Computed values

Within r²SCAN, monoclinic BaPb(CO3)2 (space group Pm) is found to have a magnetization M of 0.0 μ_B/atom.
Within r²SCAN, tetragonal SrPt3Sb (space group P4mm) is found to have a formation enthalpy of -0.7 eV atom⁻¹.
Within r²SCAN, orthorhombic Ca2RhH7 (space group Imm2) is found to have a calculated band-gap energy of 2.5 eV.
Within r²SCAN, Ag2SiP2 (space group I-42d) is found to have an optical dielectric constant calculated with r2SCAN of 12.49.
Within r²SCAN, tetragonal Mo2AlSi2 (space group I4/mmm) is found to have a mass density of 6.45 g/cm3, a cohesive energy E_c of 5.08 eV atom⁻¹ and a total DOS at the Fermi energy of 0.691 per eV per atom.
Within r²SCAN, hexagonal RhIrB2 (space group P-6m2) is found to have a formation enthalpy of -0.3 eV atom⁻¹.
ZnBN (space group P-3m1) was studied in r2SCAN+rVV10, where its formation enthalpy equals -0.9 eV atom⁻¹.
Within rev-vdW-DF2, hexagonal MoTeSe (space group P63mc) is found to have a mean atomic volume of 23 Å³ per atom.